PBE+rVV10L predicts that Sr3Cd2InAl6Sb3 (P31m) (remark: doubtful: it includes the strain energy of another functional's geometry) has an energy of mixing from SrInAl2Sb and SrCdAl2Sb in the P3m1 structure of 3.951 meV/atom.